## RbLiS2 (P3m1)
PBE+D3 results
hole mass (harmonic mean over directions): 1.434 m_e

## Na3Cr3GeO8 (P2/m), +2% strain along [010], no Poisson relaxation
GGA-PBEsol results
hole mass (harmonic mean over directions): 3.044 m_e
largest spin moment on one atom: 2.736 μB
energy relative to the unstrained cell: 3.647 meV/atom
uniaxial stress, positive in tension: 5.828 GPa

## Mg5ZnTe6 (P31m)
GGA-PBEsol results
hole mass (harmonic mean over directions): 0.397 m_e

## WMo3S6Se2 (Pm), uniaxially strained by -0.5% along [010]
GLLB-SC results
hole mass (harmonic mean over directions): 0.800 m_e

## In3Ga5N8 (Pm)
PW91 results
hole mass (harmonic mean over directions): 0.224 m_e

## ScBi2FeO6 (R3), +2% equibiaxial strain in (0001), other strain components zero
PBE+U results
hole mass (harmonic mean over directions): 1.675 m_e
largest spin moment on one atom: 4.236 μB

## HAlO2 (Pa-3), +2.4% strain along [001], no Poisson relaxation
GGA-PBEsol results
hole mass (harmonic mean over directions): 1.067 m_e
energy relative to the unstrained cell: 5.061 meV/atom
uniaxial stress, positive in tension: 9.632 GPa

## Na3BiSe3 (P213)
PBE+D3(BJ) results
hole mass (harmonic mean over directions): 1.622 m_e

## Rb3Ge3Br2ClI6 (Cm), biaxially strained by +0.75% in the (001) plane
GGA-PBE results
hole mass (harmonic mean over directions): 0.047 m_e

## monoclinic ZrO2 (P2_1/c), applied [010]–[001] shear of +1.2%
GGA-PBE results
remark: doubtful: the differences between the cells may be largely numerical noise or rounding
hole mass (harmonic mean over directions): 2.507 m_e

## LiTaO3 (C2/c), biaxially strained by -3% in the (100) plane
GGA-PBE results
remark: doubtful
hole mass (harmonic mean over directions): 1.868 m_e

## GeSi7C8 (R3m), biaxially strained by -0.8% in the (0001) plane
r2SCAN+rVV10 results
hole mass (harmonic mean over directions): 0.584 m_e
energy relative to the unstrained cell: 2.611 meV/atom
mean in-plane stress, positive in tension: -5.062 GPa